Simulation summary

## O dangling bond (backed by one Si) with added H near the interface of SiO2 on Si(001) (model 2), distance from interface 2 into the amorphous SiO2: 3.8 Å
HSE06 results
remark: one site in one model; its depth differs with its charge; a lower structure may be missing; this method missed its lab check
binding energy (positive if bound) relative to interstitial H 5.3 Å into the amorphous SiO2 (Fermi level at the VBM of Si): 3.62 eV
binding energy (positive if bound) relative to interstitial H 5.3 Å into the amorphous SiO2 (Fermi level at mid-gap of Si): 3.62 eV
binding energy (positive if bound) relative to interstitial H 5.3 Å into the amorphous SiO2 (Fermi level at the CBM of Si): 3.26 eV